Calculated properties

Fe3NiIr2 in Cmmm | r²SCAN | average partial charge on iron by Bader partitioning 0.65 e | average partial charge on nickel by Bader partitioning -0.17 e | average partial charge on iridium by Bader partitioning -0.89 e
Hf2SiAs3 in P-4m2 | r²SCAN | average partial charge on hafnium by Bader partitioning 1.70 e | average partial charge on silicon by Bader partitioning -0.25 e | average partial charge on arsenic by Bader partitioning -1.05 e
Tl<sub>2</sub>YNpCl<sub>8</sub> in No. 10 | r2SCAN+U | average partial charge on thallium by Bader partitioning 0.78 e | average partial charge on yttrium by Bader partitioning 2.19 e | average partial charge on neptunium by Bader partitioning 2.12 e | average partial charge on chlorine by Bader partitioning -0.74 e
LaScPt<sub>2</sub>Al in No. 119 | r²SCAN | average partial charge on lanthanum by Bader partitioning 1.61 e | average partial charge on scandium by Bader partitioning 1.55 e | average partial charge on platinum by Bader partitioning -2.32 e | average partial charge on aluminum by Bader partitioning 1.49 e
Co<sub>2</sub>Si<sub>3</sub>P in No. 115 | r²SCAN | average partial charge on cobalt by Bader partitioning -0.81 e | average partial charge on silicon by Bader partitioning 0.68 e | average partial charge on phosphorus by Bader partitioning -0.41 e
Cs2AgGeCl5 in Cmc21 | r2SCAN+rVV10 | average partial charge on cesium by Bader partitioning 0.86 e | average partial charge on silver by Bader partitioning 0.55 e | average partial charge on germanium by Bader partitioning 1.17 e | average partial charge on chlorine by Bader partitioning -0.69 e
rock-salt SrS in Fm-3m | r2SCAN+rVV10 | average partial charge on strontium by Bader partitioning 1.52 e | average partial charge on sulfur by Bader partitioning -1.52 e
monoclinic rubidium tantalate in No. 12 | r²SCAN | average partial charge on rubidium by Bader partitioning 0.87 e | average partial charge on tantalum by Bader partitioning 2.99 e | average partial charge on oxygen by Bader partitioning -1.29 e
K<sub>2</sub>URuO<sub>6</sub> in No. 225 | r²SCAN | average partial charge on potassium by Bader partitioning 0.84 e | average partial charge on uranium by Bader partitioning 2.91 e | average partial charge on ruthenium by Bader partitioning 1.95 e | average partial charge on oxygen by Bader partitioning -1.09 e
BaCaCu<sub>2</sub>Si<sub>2</sub> in No. 164 | r²SCAN | average partial charge on barium by Bader partitioning 1.22 e | average partial charge on calcium by Bader partitioning 1.42 e | average partial charge on copper by Bader partitioning -0.55 e | average partial charge on silicon by Bader partitioning -0.77 e
Cu<sub>2</sub>HgSiSe<sub>4</sub> in No. 31 | r²SCAN | average partial charge on copper by Bader partitioning 0.43 e | average partial charge on mercury by Bader partitioning 0.44 e | average partial charge on silicon by Bader partitioning 2.09 e | average partial charge on selenium by Bader partitioning -0.85 e
BaNiSn in P21/c | r²SCAN | average partial charge on barium by Bader partitioning 1.20 e | average partial charge on nickel by Bader partitioning -0.61 e | average partial charge on tin by Bader partitioning -0.60 e
Ni<sub>3</sub>Au<sub>2</sub>Ga<sub>2</sub> in No. 166 | r²SCAN | average partial charge on nickel by Bader partitioning -0.08 e | average partial charge on gold by Bader partitioning -0.37 e | average partial charge on gallium by Bader partitioning 0.49 e
PdPt<sub>2</sub>Zn in No. 11 | r²SCAN | average partial charge on palladium by Bader partitioning -0.09 e | average partial charge on platinum by Bader partitioning -0.29 e | average partial charge on zinc by Bader partitioning 0.67 e
C12H8N2O6S in Pmn21 | r2SCAN+rVV10 | average partial charge on carbon by Bader partitioning 0.02 e | average partial charge on hydrogen by Bader partitioning 0.13 e | average partial charge on oxygen by Bader partitioning -0.79 e | average partial charge on nitrogen by Bader partitioning 0.38 e | average partial charge on sulfur by Bader partitioning 2.67 e
ScFe<sub>4</sub>B<sub>4</sub> in No. 11 | r²SCAN | average partial charge on scandium by Bader partitioning 1.65 e | average partial charge on iron by Bader partitioning 0.22 e | average partial charge on boron by Bader partitioning -0.64 e
Ba<sub>4</sub>AuGa in No. 123 | r2SCAN+rVV10 | average partial charge on barium by Bader partitioning 0.81 e | average partial charge on gold by Bader partitioning -1.66 e | average partial charge on gallium by Bader partitioning -1.56 e
CaPtGaSn in No. 12 | r²SCAN | average partial charge on calcium by Bader partitioning 1.39 e | average partial charge on platinum by Bader partitioning -1.55 e | average partial charge on gallium by Bader partitioning 0.08 e | average partial charge on tin by Bader partitioning 0.08 e
Ca<sub>8</sub>As<sub>5</sub>Br in No. 82 | r2SCAN+rVV10 | average partial charge on calcium by Bader partitioning 1.40 e | average partial charge on arsenic by Bader partitioning -2.05 e | average partial charge on bromine by Bader partitioning -0.93 e
Ti<sub>7</sub>As<sub>2</sub>S<sub>2</sub> in No. 44 | r²SCAN | average partial charge on titanium by Bader partitioning 1.01 e | average partial charge on arsenic by Bader partitioning -1.72 e | average partial charge on sulfur by Bader partitioning -1.81 e
GaTeF in No. 6 | r2SCAN+rVV10 | average partial charge on gallium by Bader partitioning 1.08 e | average partial charge on tellurium by Bader partitioning -0.31 e | average partial charge on fluorine by Bader partitioning -0.77 e
Pd<sub>8</sub>InSb<sub>2</sub> in No. 8 | r²SCAN | average partial charge on palladium by Bader partitioning -0.26 e | average partial charge on indium by Bader partitioning 0.78 e | average partial charge on antimony by Bader partitioning 0.65 e
monoclinic URb2Br4Cl2 in C2/m | r2SCAN+U | average partial charge on rubidium by Bader partitioning 0.89 e | average partial charge on uranium by Bader partitioning 2.31 e | average partial charge on bromine by Bader partitioning -0.68 e | average partial charge on chlorine by Bader partitioning -0.69 e
ScFe<sub>5</sub>Ga<sub>7</sub> in No. 44 | r²SCAN | average partial charge on scandium by Bader partitioning 1.54 e | average partial charge on iron by Bader partitioning -0.09 e | average partial charge on gallium by Bader partitioning -0.16 e